Computed values

## silicon-I, interstitial Au, net magnetization 1 μB (q = 0), 0 μB (q = -1), metastable geometry for q = -1
DD-r2SCAN results
remark: one charge is never the lowest (negative U); such values missed their lab check
emission FWHM at 0 K for electron capture in charge state 0: 0.04 eV
PL FWHM (0 K, hole capture, initial charge -1): 0.04 eV

## m-hafnia, complex of a vacancy on the O sublattice and a Nb-for-Hf substitution, on O bonded to 4 Hf at 2.20 Å on average, magnetization 0 μB per cell at charge +1 and 1 μB per cell at charge 0
DD-r2SCAN results
remark: the host also self-traps holes; such values missed their lab check
PL FWHM (0 K, hole capture, initial charge 0): 0.50 eV

## 4H-silicon carbide, Cu-for-Si substitution, at a hexagonal (h) Si lattice site, total spin moment 1 μB in the -2 charge state and 0 μB in the -3 charge state
DD-r2SCAN results
remark: such values missed their lab check
PL FWHM (0 K, hole capture, initial charge -3): 0.36 eV

## beta-silicon nitride (space group P63/m, no. 176), Au-for-Si substitution, M_tot = 1 μ_B at q = 0, M_tot = 0 μ_B at q = -1
HISS results
remark: the spin is unsure; such values missed their lab check
emission FWHM at 0 K for electron capture in charge state 0: 0.49 eV
PL FWHM (0 K, hole capture, initial charge -1): 0.46 eV

## beta-gallium(III) oxide (space group C2/m, no. 12), interstitial C, M_tot = 1 μ_B at q = -1, M_tot = 0 μ_B at q = -2
HSE results
remark: the host also self-traps holes; such values missed their lab check
PL FWHM (0 K, hole capture, initial charge -2): 0.55 eV

## α-Al2O3 (space group R-3c), interstitial Ru, net spin 0 μB at charge +2 and 1 μB at charge +1
DD-r2SCAN results
remark: such values missed their lab check
PL FWHM (0 K, hole capture, initial charge +1): 0.85 eV

## α-quartz silica, Os-for-Si substitution, net magnetization 3 μB (q = -1), 2 μB (q = -2), metastable geometry for q = -2
r²SCAN results
remark: such values missed their lab check
PL FWHM (0 K, hole capture, initial charge -2): 0.60 eV

## alpha-gallium nitride, Mo-for-Ga substitution, M_tot = 0 μ_B at q = +3, M_tot = 1 μ_B at q = +2
HSE results
remark: such values missed their lab check
emission FWHM at 0 K for electron capture in charge state +3: 0.46 eV